r2SCAN meta-GGA run on Zr5Sn3H (space group P63/mcm) finished: magnetic moment = 0.00 μB per atom
HSEsol run on ordered Mg₀.₁₂₅Zn₀.₈₇₅O (space group Cm, #8) finished: volume = 11.6 Å³ per atom
HSE06 hybrid DFT run on CdIn2Se4 (space group P-42m) finished: calculated least direct gap = 1.82 eV, calculated band gap with spin-orbit coupling = 1.69 eV; vs measured: smallest direct gap = 1.64 eV (α, optical absorption), band gap = 1.61 eV (α, 83 K, indirect, photoconductivity)
HSE06 hybrid DFT run on NaTlNiF₆ (space group P3̄1c, #163) finished: calculated least direct gap = 4.06 eV, density = 5.16 g/cm³, energy above competing phases = 15 meV/atom
r2SCAN meta-GGA run on CdGe₂O₅ (space group P1̄, #2) finished: density = 6.24 g/cm³, energy above competing phases = 7 meV/atom, cohesive energy = 4.58 eV/atom
HSE06 hybrid DFT run on CaTa2O6 (space group Pnma) finished: electronic permittivity = 4.24, lowest optical vibration at Γ = 48 cm⁻¹, highest vibration at Γ, with the longitudinal shift = 922 cm⁻¹
r2SCAN+rVV10 run on YAgSn (space group P6₃mc, #186) finished: magnetic moment = 0.00 μB per atom
r2SCAN+U run on Ba3VO6 (space group Cmc21) finished: bulk modulus = 51 GPa